First-principles data

Calculations on Ge substituting for one Rh atom at a depth of 4.3 Å in Rh(111) with rev-vdW-DF2 yield a height of Ge relative to the top atomic plane of the clean surface of -4.35 Å, a Ge offset from the lattice site of 0.01 Å, a minimum Ge–Rh interatomic distance of 2.68 Å, a q_Bader(Ge) of 0.49 e and a maximum displacement of the host atoms of 0.03 Å.